DFT results

LDA gives Cd substituting for Ga in Sc2InGaO6 (R3) (1 in 4) (remark: doubtful: it includes the strain energy of another functional's geometry) a substitutional energy of 4.17 eV.
LDA predicts that indium at the germanium position in GeSb2Se4 (No. 160) (1 of 4 replaced) (remark: doubtful) has a substitutional energy of -0.48 eV.
r²SCAN gives germanium at the antimony position (next to 8 Cu and 4 Ni) in Ni3Cu3Sb2 (No. 115) (1 of 8 replaced) (remark: doubtful: it includes the strain energy of another functional's geometry) a substitutional energy of -0.32 eV.
GGA-PBEsol gives chromium at the niobium position in TaNbC2 (No. 123) (1 of 8 replaced) a substitutional energy of 1.94 eV.
r²SCAN+D3(BJ) gives Bi substituting for S (next to 1 Nb and 2 W) in a sheet of NbW2S6 (1 in 30) (remark: doubtful: it includes the strain energy of another functional's geometry) a substitutional energy of 2.65 eV.
SevenNet-0 (machine-learned potential) predicts that Ni substituting for Pt in PtZn2 (Fm-3m) (1 in 8) has a substitutional energy of 0.80 eV.
PET-OMAD-S+D3(BJ) (machine-learned potential) gives arsenic at the selenium position in Sn3S5Se (No. 156) (1 of 4 replaced) a substitutional energy of 1.53 eV.
r²SCAN+rVV10 predicts that scandium at the tungsten position in WMo3Se2Te6 (No. 156) (1 of 4 replaced) (remark: doubtful: it includes the strain energy of another functional's geometry) has a substitutional energy of -1.50 eV.
PBE+rVV10L gives Ti substituting for Al in BaAlSiH (P3m1) (under +0.5% of biaxial strain in the (0001) plane (on the ordered crystal's own axes), 1 in 9) (remark: doubtful: it includes the strain energy of another functional's geometry) a substitutional energy of 1.09 eV.
GGA-PBE gives cadmium at the indium position in Sc2InN3 (No. 164) (1 of 6 replaced) (remark: doubtful) a substitutional energy of 1.44 eV.
PET-OMat-S (machine-learned potential) predicts that aluminum at the iridium position in rutile-type iridium(IV) oxide (1 of 8 replaced) has a substitutional energy of -5.46 eV.
r²SCAN predicts that gallium at the silicon position (next to 3 Co, 1 Ni and 1 Si) in HfCoNiSi2 (No. 12) (1 of 12 replaced) has a substitutional energy of 1.08 eV.
PW91 gives indium at the cadmium position (site 2 of 2) in MgCd2Zn3O6 (No. 156) (1 of 6 replaced) (remark: doubtful: it includes the strain energy of another functional's geometry) a substitutional energy of -0.66 eV.
SevenNet-0 (machine-learned potential) predicts that Sn substituting for Ta (site 1 of 2) in TaNbC (P2/m) (1 in 8) has a substitutional energy of 2.83 eV.
SevenNet-l3i5 (machine-learned potential) gives chlorine at the oxygen position in Y2CO (No. 166) (1 of 7 replaced) a substitutional energy of 2.90 eV.
r²SCAN+D3(BJ)-ATM gives zinc at the aluminum position (site 2 of 4) in Al4Se3S (No. 156) (1 of 16 replaced) (remark: doubtful) a substitutional energy of 1.12 eV.
SCAN gives P substituting for As (site 2 of 4) in Ga3Al2As4Sb (Cm) (1 in 12) (remark: doubtful: it includes the strain energy of another functional's geometry) a substitutional energy of -0.08 eV.
GGA-PBE predicts that fluorine at the oxygen position (site 4 of 5) in W3MoO12 (No. 38) (1 of 24 replaced) (remark: doubtful: it includes the strain energy of another functional's geometry) has a substitutional energy of -1.12 eV.
PET-OMat-S+D3(BJ) (machine-learned potential) gives P substituting for S (site 2 of 2) in WSeS (P-6m2) (1 in 12) a substitutional energy of 1.50 eV.
PET-OMAD-S (machine-learned potential) gives indium at the magnesium position (next to 3 Ge and 9 Mg) in Mg5Ge (No. 155) (1 of 20 replaced) a substitutional energy of -0.15 eV.
rev-vdW-DF2 predicts that nitrogen at the carbon position (site 3 of 4) in Si2CGe (No. 156) (1 of 12 replaced) (remark: doubtful: it includes the strain energy of another functional's geometry) has a substitutional energy of -0.67 eV.
GGA-PBE predicts that lead at the gallium position in α-gallium mononitride (1 of 18 replaced) (remark: doubtful: it includes the strain energy of another functional's geometry) has a substitutional energy of 4.34 eV.
r²SCAN gives As substituting for Se in Cd2SeTe (R3m) (1 in 7) (remark: doubtful: it includes the strain energy of another functional's geometry) a substitutional energy of 1.96 eV.
BLYP predicts that N substituting for C (next to 2 Mo and 4 W) in WMoC2 (Pmm2) (1 in 16) (remark: doubtful: it includes the strain energy of another functional's geometry) has a substitutional energy of -1.25 eV.